DFT results

crystal; theory; remark; thermodynamic threshold (T = 0 K) [eV]
gas-phase dissociative electron attachment e⁻ + InCl(OMe) → In(OMe) + Cl⁻; B2GP-PLYP-D3(BJ)//ωB97X-D3(BJ); not checked against measurements; -1.60